Simulation summary

Calculations on MoYN3 in Pmc21 with PBEsol yield an electron effective mass of 0.75 m0.
With rev-vdW-DF2, we obtain for Ga3Y2N5 in Imm2 an electron effective mass of 0.91 m0.
With mBJ, we obtain for IrLiCs2Cl6 in P-3m1 (remark: doubtful) an electron effective mass of 2.59 m0.
Calculations on BiBa4TeSBr in I-4m2 with r2SCAN+SOC yield an electron effective mass of 0.37 m0.
With r2SCAN, we obtain for Sn2CdMg2Te5 in R3m an electron effective mass of 0.59 m0.
Calculations on AlInLi2S4 in I-42m with r2SCAN+D3(BJ)-ATM yield an electron effective mass of 0.30 m0.
Calculations on Li2BaSiTe3Se in Cm with HSE06 yield an electron effective mass of 0.35 m0.
Calculations on CsC4N3 in P-1 with LDA yield an electron effective mass of 4.22 m0.
With HSE06+D3(BJ), we obtain for BiSb3Te4I4 in P3m1 an electron effective mass of 0.49 m0.
With PBEsol, we obtain for LiKS in P4/nmm an electron effective mass of 0.34 m0.
With PBEsol, we obtain for PbGa2MgN4 in I-42m an electron effective mass of 0.08 m0.
Calculations on AlNaFr2F6 in Fm-3m with mTASK yield an electron effective mass of 0.43 m0.
Calculations on K4AuHCl2 in P2/m with LDA (VWN) yield an electron effective mass of 0.46 m0.
Calculations on Zn2K2STe2 in C2/m with TASK yield an electron effective mass of 0.37 m0.
Calculations on AlCs2Cl5 in I4mm with AM05 yield an electron effective mass of 0.56 m0.
With AM05, we obtain for BiYK2S4 in P2/m an electron effective mass of 0.42 m0.
Calculations on Ga2Au2S3Se in C2 with PBEsol yield an electron effective mass of 0.19 m0.
With PBEsol, we obtain for BaCd3Sn2O8 in Pm an electron effective mass of 0.21 m0.
Calculations on Sn2GeSi5 in Pmm2 with r2SCAN (remark: doubtful: the gap is so narrow that the bands may be inverted) yield an electron effective mass of 0.28 m0.
Calculations on Y4Te3Se2S2 in C2 with TM yield an electron effective mass of 0.46 m0.
Calculations on Al3As2Sb in Cmc21 with r2SCAN (remark: doubtful) yield an electron effective mass of 0.33 m0.
With r2SCAN, we obtain for RbCs3Te2 in P-4m2 an electron effective mass of 0.33 m0.
Calculations on SrNa2I4 in C2/m with SCAN yield an electron effective mass of 0.63 m0.
With PBEsol, we obtain for TaNbP2O10 in Amm2 an electron effective mass of 1.95 m0.